DFT results

K2Tc3S6 in C2/c
functional: r2SCAN+rVV10
rigidity modulus: 23 GPa
E: 58 GPa